Co3Ti2Y (110) (P4/mmm), 6.3 Å slab; DFT-PBEsol; surface energy: 1.74 J/m2